Calculated properties

| compound | space group | case | method | calculated band gap [eV] |
|---|---|---|---|---|
| ZrVSe$_{2}$Te$_{2}$ | - | isolated sheet | HSEsol | 0.0 |
| InGaNSb | P3m1 | - | optB86b-vdW | 0.0 |